Computed values

## NbSSe (#186), 2D sheet, 1-layer slab
PW91 results
remark: doubtful
work function: 5.87 eV

## (11-20) IrCo surface (#166), 5.3 Å thick
PBE results
remark: not the ground state
net moment: 1.05 μB per atom

## ordered Sb2Se0.5S1.5Te (#6)
PBE+D3(BJ) results
hole mass (harmonic mean over directions): 0.225 m_e
energy of mixing from Sb2Se2Te and Sb2S2Te in the R3m structure: -3.737 meV/atom

## PdNi (C2/m), (001) surface, 17.3 Å film
LDA results
remark: doubtful: it includes the strain energy of another functional's geometry
surface energy: 2.44 J/m²

## ordered In1.5Al0.5O3 (#146), neutral native aluminum interstitial (Al_i), supercell size: 40 atoms
r2SCAN results
computed widest gap near the Fermi level: 1.632 eV
computed gap between filled and empty levels: 0.000 eV

## cubic Li3Bi, neutral vacant lithium site (Vac_Li) (next to 4 Bi and 4 Li), supercell size: 32 atoms, chemical potential limit: Li-rich
MACE-MPA-0+D3(BJ) (machine-learned potential) results
defect formation energy: 1.10 eV

## (0 0 1) OsSbS surface (#14), 11.6 Å thick
PBEsol results
mean distance to the nearest neighbour: 2.381 Å
distance between the film's outermost nuclei: 9.836 Å
shortest distance between two atoms: 2.249 Å

## GaAlAsSb (P3m1), Te substituting for Sb, under -2% of biaxial strain in the (0001) plane (on the ordered crystal's own axes), 1 in 9
PET-MAD-S 1.6+D3(BJ) (machine-learned potential) results
substitution energy: -0.23 eV